crystal	case	theory	remark	quadrupole coupling C_Q of ⁶⁷Zn [MHz]
a-InGaZnO4 (low density, 4.75 g/cc)	Zn atom (bonded to 3 O; to 4 O without the defect; 2.41 Å from the defect) at an O vacancy (charge 0; the missing O was bonded to 1 In, 1 Ga and 1 Zn; nearest metals In at 1.7 Å, Ga at 1.7 Å, Zn at 2.4 Å, Ga at 3.0 Å and Zn at 3.7 Å)	LAK on r2SCAN geometries	such values missed their lab check; a learned potential made the glass	49.1